Simulation summary

Q: What does DFT-HSE06 give for magnesium molybdate (MgMoO₄) (space group #15) (remark: doubtful: it includes the strain energy of another functional's geometry)?
A: The energy relative to the Cmcm structure is 47.13 meV/atom.